Computed values

We ran HSE06 on r2SCAN geometries on an O atom (bonded to 1 In, 1 Ga and 2 Zn; 2.52 Å from the defect) at an O vacancy (charge +2; the missing O was bonded to 2 Ga and 2 Zn; nearest metals Ga at 2.1 Å, Zn at 2.2 Å, Zn at 2.3 Å, Ga at 2.3 Å and In at 3.4 Å) in InGaZnO4 quenched into the amorphous state at 3 K ps⁻¹ (remark: such values missed their lab check; a learned potential made the glass) and found that its C_Q (e²qQ/h) of ¹⁷O is 1.15 MHz.